Computed values

Calculations on rhombohedral Y8Ge3PS4 in R-3m with r²SCAN yield a reflectance (450 nm) of 31 %, a reflectance (550 nm) of 33 %, a reflectance (633 nm) of 36 % and a reflectance (650 nm) of 36 %.